DFT results

γ-TiAl [P4/mmm]; a calculation of the electrons' pair interaction (RPA screening on LDA's bands, with Morel-Anderson retardation); effective Coulomb repulsion μ* at a phonon energy scale of 25 meV: 0.13